When Mo3 S1 Te7 V1 (P3m1, trigonal) is calculated with rev-vdW-DF2, the magnetic moment is 0.07 μB per atom.
When ZrVIrSi2 (I-4m2) is calculated with DFT (PBE), the magnetic moment is 0.44 μB per atom.